ωB97M-V/SMD//B3LYP-D4 gives the aqueous oxidation of the Si-P bond of Si(OH)3-PH2 (a cluster model of phosphorus-doped silicon) by H2O2 (with 3 more explicit water molecules and 1 mol dm⁻³ etchant, oxidation in more than one step, not the most favourable route found) (remark: this method missed its lab check; probably too high, as this functional overestimates saddles with a long O-O bond) a free energy of activation ΔG$_{act}$ (25 °C, max. rise from reactants or any prior minimum) of 120.5 kJ/mol.
ωB97M-V/C-PCM//B3LYP-D4 predicts that the SiH(SiH$_{3}$)(OH)-H + H$_{2}$O$_{2}$ reaction (aqueous Si-H oxidation, cluster model of Si) (stepwise oxidation mechanism, 3 additional explicit waters, etchant concentration 1 mol/L) (remark: this method missed its lab check) has a free energy of activation ΔG$_{act}$ (25 °C, max. rise from reactants or any prior minimum) of 129.2 kJ/mol and a decadic logarithm of the Eyring–Polanyi rate per bond in s⁻¹ at 25 °C with etchant at 1 mol dm⁻³ of -9.8.
ωB97M-V/C-PCM//B3LYP-D4 gives the Si(OH)$_{3}$-Si(OH)$_{3}$ + HF reaction in water (Si–Si cleavage, cluster model of Si) (3 additional explicit water molecules, 1 M etchant, associative mechanism) (remark: this method missed its lab check) a free energy of activation ΔG$_{act}$ (25 °C, max. rise from reactants or any prior minimum) of 83.9 kJ/mol and a decadic logarithm of the Eyring–Polanyi rate per bond in s⁻¹ at 25 °C with etchant at 1 mol dm⁻³ of -1.9.
ωB97M-V/C-PCM//B3LYP-D4 gives H$_{3}$O⁺-mediated acid hydrolysis of Si(OH)$_{3}$-F at the silicon–fluorine bond in aqueous media (6 additional explicit water molecules, 1 M etchant, associative mechanism) (remark: this method missed its lab check; probably too high, as the hydronium must stay beside the bond) a free energy of activation ΔG$_{act}$ (25 °C, max. rise from reactants or any prior minimum) of 88.4 kJ/mol and a decadic logarithm of the Eyring–Polanyi rate per bond in s⁻¹ at 25 °C with etchant at 1 mol dm⁻³ of -2.7.
ωB97M-V/SMD//B3LYP-D4 predicts that hydrolysis by water of the Si-Si bond of SiH$_{3}$-SiH$_{3}$ in aqueous solution (cluster model of silicon) (in pure water, 4 extra waters treated explicitly, direct reaction without adduct formation, not the most favorable pathway found) (remark: this method missed its lab check) has a free energy of activation ΔG$_{act}$ (25 °C, max. rise from reactants or any prior minimum) of 131.6 kJ/mol.
PBE0-D3(BJ)/SMD//B3LYP-D4 gives the aqueous cleavage of the Si-O bond of Si(OH)F2-OH by F⁻ (3 further explicit waters, etchant at 1 mol/L, an alternative to the lowest path found, associative path) (remark: this method missed its lab check) a free energy of activation ΔG$_{act}$ (25 °C, max. rise from reactants or any prior minimum) of 76.8 kJ/mol.
PBE0-D3(BJ)/SMD//B3LYP-D4 gives aqueous Si-O scission with H$_{3}$PO$_{4}$ as the etching species (Si(OSiH$_{3}$)(OH)$_{2}$-OSiH$_{3}$ cluster for SiO$_{2}$) (1 further explicit water, etchant at 1 mol/L, a second alternative to the lowest path found, associative path) (remark: this method missed its lab check; a structure keeps a stray imaginary mode) a free energy of activation ΔG$_{act}$ (25 °C, max. rise from reactants or any prior minimum) of 78.0 kJ/mol.
PBE0-D3(BJ)/SMD//B3LYP-D4 predicts that neutral Si–O bond hydrolysis in Si(OH)$_{2}$F–OSiH$_{3}$ (SiO$_{2}$ cluster model) in water (no explicit water beyond the model, etchant concentration 1 mol·L⁻¹, associative mechanism) (remark: this method missed its lab check) has a free energy of activation ΔG$_{act}$ (25 °C, max. rise from reactants or any prior minimum) of 121.8 kJ/mol and a log10(k$_{Eyring}$/s⁻¹) per bond at 25 °C in pure water of -8.5.
ωB97M-V/C-PCM//B3LYP-D4 predicts that the aqueous cleavage of the Si-Si bond of SiH(OH)2-SiH3 (a cluster model of silicon) by HF with H3O⁺ (3 further explicit waters, etchant at 1 mol/L, its parts already together, associative path) (remark: this method missed its lab check) has a free energy of activation ΔG$_{act}$ (25 °C, max. rise from reactants or any prior minimum) of 124.1 kJ/mol and a log10 of the Eyring rate constant per bond (s⁻¹) at 25 °C and 1 M preassociated etchant of -9.0.
LC-ωPBE-D3(BJ)/SMD//B3LYP-D4 predicts that neutral Si–O bond hydrolysis in Si(OSiH$_{3}$)$_{2}$(OH)–OH (SiO$_{2}$ cluster model) in water (+3 explicit H2O, pure H2O, associative) (remark: this method missed its lab check) has a free energy of activation ΔG$_{act}$ (25 °C, max. rise from reactants or any prior minimum) of 89.4 kJ/mol and a log10(k$_{Eyring}$/s⁻¹) per bond at 25 °C in pure water of -2.9.
r2SCAN-D4/SMD//B3LYP-D4 predicts that neutral hydrolysis in water of the Si–C linkage in SiF$_{3}$–C$_{2}$H$_{5}$ (cluster model of a low-k film as made or after plasma exposure) (+3 explicit H2O, pure H2O, associative) (remark: this method missed its lab check) has a free energy of activation ΔG$_{act}$ (25 °C, max. rise from reactants or any prior minimum) of 128.9 kJ/mol and a log10(k$_{Eyring}$/s⁻¹) per bond at 25 °C in pure water of -9.8.
r2SCAN-D4/SMD//B3LYP-D4 gives the H$_{3}$PO$_{4}$-mediated splitting of the Zr–O bond in the ZrF$_{3}$-OSi(OH)$_{3}$ cluster model of zirconium silicate in aqueous media (explicit solvation by 3 extra H2O, etchant conc. 1 M, alternate mechanism to the lowest found, via initial addition of the new ligand to the metal) (remark: this method missed its lab check; the metal has fewer neighbors than in many solids, so may react far more easily than its film; the metal may hold too few waters; ωB97M-V's barriers on metals are below measured ones; forms with a further bridge, which can be much lower, were left out) a free energy of activation ΔG$_{act}$ (25 °C, max. rise from reactants or any prior minimum) of 32.7 kJ/mol.
r2SCAN-D4/SMD//B3LYP-D4 gives the aqueous cleavage of the Si-O bond of Si(CH3)(OH)2-OSiH3 (a cluster model of a low-k organosilicate) by water (4 further explicit waters, in pure water, associative path) (remark: this method missed its lab check) a free energy of activation ΔG$_{act}$ (25 °C, max. rise from reactants or any prior minimum) of 87.6 kJ/mol and a log10(k$_{Eyring}$/s⁻¹) per bond at 25 °C in pure water of -2.6.
PBE0-D3(BJ)/SMD//B3LYP-D4 predicts that the reaction of H$_{3}$PO$_{4}$ with the Si(OH)$_{2}$O(SiH$_{2}$O) ring (a cluster representing strained SiO$_{2}$) in water that breaks the Si–O bond of Si(OH)$_{2}$-O (3 additional explicit water molecules, 1 M etchant, associative mechanism) (remark: this method missed its lab check) has a free energy of activation ΔG$_{act}$ (25 °C, max. rise from reactants or any prior minimum) of 21.1 kJ/mol and a decadic logarithm of the Eyring–Polanyi rate per bond in s⁻¹ at 25 °C with etchant at 1 mol dm⁻³ of 9.1.
LC-ωPBE-D3(BJ)/SMD//B3LYP-D4 predicts that acid hydrolysis of the Si-O bond of Si(C$_{6}$H$_{5}$)(OH)$_{2}$-OSiH$_{3}$ by H$_{3}$O⁺ in water (cluster model of a low-k film or silane monolayer) (3 additional explicit water molecules, 1 M etchant, associative mechanism) (remark: this method missed its lab check; probably too high, as the hydronium must stay beside the bond) has a free energy of activation ΔG$_{act}$ (25 °C, max. rise from reactants or any prior minimum) of 79.4 kJ/mol and a decadic logarithm of the Eyring–Polanyi rate per bond in s⁻¹ at 25 °C with etchant at 1 mol dm⁻³ of -1.1.
r2SCAN-D4/SMD//B3LYP-D4 gives the Si–N scission reaction between F⁻ and a water-solvated silicon nitride cluster (Si(NH$_{2}$)$_{3}$-NH$_{2}$) (4 additional explicit water molecules, 1 M etchant, associative mechanism) (remark: this method missed its lab check; ωB97M-V's Si-N barriers are far below those from measured etch rates) a free energy of activation ΔG$_{act}$ (25 °C, max. rise from reactants or any prior minimum) of 47.1 kJ/mol and a decadic logarithm of the Eyring–Polanyi rate per bond in s⁻¹ at 25 °C with etchant at 1 mol dm⁻³ of 4.5.
ωB97M-V/SMD//B3LYP-D4 gives the cleavage of the Si–H bond in the SiH(SiH$_{3}$)$_{2}$–H cluster model of silicon by F⁻ in aqueous solution (6 additional explicit water molecules, 1 M etchant, associative mechanism) (remark: this method missed its lab check) a free energy of activation ΔG$_{act}$ (25 °C, max. rise from reactants or any prior minimum) of 107.2 kJ/mol, a decadic logarithm of the Eyring–Polanyi rate per bond in s⁻¹ at 25 °C with etchant at 1 mol dm⁻³ of -6.0 and a base-10 logarithm of the second-order rate constant per bond in L/(mol·s) from the Eyring equation at 25 °C and infinite dilution of -6.0.
ωB97M-V/C-PCM//B3LYP-D4 gives the aqueous cleavage of the Si-As bond of SiH2(OH)-AsH2 (a cluster model of arsenic-doped silicon) by OH⁻ with N(CH3)4⁺ (associative reaction path, 1 M etchant as a preformed complex, 3 added explicit waters) (remark: this method missed its lab check) a free energy of activation ΔG$_{act}$ (25 °C, max. rise from reactants or any prior minimum) of 53.1 kJ/mol and a log10 of the Eyring rate constant per bond (s⁻¹) at 25 °C and 1 M preassociated etchant of 3.5.
ωB97M-V/C-PCM//B3LYP-D4 predicts that H$_{3}$PO$_{4}$-assisted hydrolysis of the Si–Ge bond in the SiGe cluster model SiH$_{3}$-GeH$_{3}$ in aqueous solution (direct mechanism with no adduct intermediate, 3 additional explicit waters, etchant concentration 1 mol/L) (remark: this method missed its lab check; ωB97M-V's barriers for Ge and SiGe are far above those from measured etch rates) has a free energy of activation ΔG$_{act}$ (25 °C, max. rise from reactants or any prior minimum) of 127.9 kJ/mol and a decadic logarithm of the Eyring–Polanyi rate per bond in s⁻¹ at 25 °C with etchant at 1 mol dm⁻³ of -9.6.
ωB97M-V/SMD//B3LYP-D4 gives Si–N bond cleavage by aqueous H$_{2}$F$_{3}$⁻ in the silicon nitride cluster model Si(NH$_{2}$)$_{2}$(OH)-N(SiH$_{3}$)$_{2}$ (1 M etchant, 3 more waters treated explicitly, associative channel, distinct from the lowest-lying path found) (remark: this method missed its lab check; the vibrations don't confirm a saddle; ωB97M-V's Si-N barriers are far below those from measured etch rates) a free energy of activation ΔG$_{act}$ (25 °C, max. rise from reactants or any prior minimum) of 80.7 kJ/mol.
r2SCAN-D4/SMD//B3LYP-D4 predicts that Si-H bond cleavage in Si(SiH$_{3}$)$_{3}$-H (Si cluster model) by aqueous HF (2 additional explicit water molecules, 1 M etchant, associative mechanism) (remark: this method missed its lab check) has a free energy of activation ΔG$_{act}$ (25 °C, max. rise from reactants or any prior minimum) of 113.3 kJ/mol and a decadic logarithm of the Eyring–Polanyi rate per bond in s⁻¹ at 25 °C with etchant at 1 mol dm⁻³ of -7.1.
ωB97M-V/SMD//B3LYP-D4 gives the aqueous cleavage of the Si-N bond of Si(OH)F2-NHSiH3 (a cluster model of silicon nitride) by F⁻ with NH4⁺ (3 further explicit waters, etchant at 1 mol/L, its parts already together, associative path) (remark: this method missed its lab check; ωB97M-V's Si-N barriers are far below those from measured etch rates) a free energy of activation ΔG$_{act}$ (25 °C, max. rise from reactants or any prior minimum) of 48.6 kJ/mol and a log10 of the Eyring rate constant per bond (s⁻¹) at 25 °C and 1 M preassociated etchant of 4.3.
LC-ωPBE-D3(BJ)/SMD//B3LYP-D4 predicts that Si-O cleavage by aqueous acetic acid in a SiF$_{3}$-OSiH$_{3}$ cluster representing SiO$_{2}$ (3 additional explicit water molecules, 1 M etchant, associative mechanism) (remark: this method missed its lab check) has a free energy of activation ΔG$_{act}$ (25 °C, max. rise from reactants or any prior minimum) of 53.9 kJ/mol and a decadic logarithm of the Eyring–Polanyi rate per bond in s⁻¹ at 25 °C with etchant at 1 mol dm⁻³ of 3.4.
ωB97M-V/C-PCM//B3LYP-D4 gives Si–N bond rupture upon HCl attack on the silicon nitride model compound Si(NH$_{2}$)$_{2}$F-NHSiH$_{3}$ in aqueous media (with 3 extra waters treated explicitly, 1 mol L⁻¹ preassembled etchant, via an associative path other than the lowest path identified) (remark: this method missed its lab check; ωB97M-V's Si-N barriers are far below those from measured etch rates) a free energy of activation ΔG$_{act}$ (25 °C, max. rise from reactants or any prior minimum) of 74.5 kJ/mol.